DFT results

Crystal & Symmetry & Method & Remark & Directional harmonic mean hole mass ⟨1/m$_h$*⟩⁻¹ [mₑ] \\
\hline
rhombohedral AlInO$_3$ & R32 & PBE & doubtful & 1.886 \\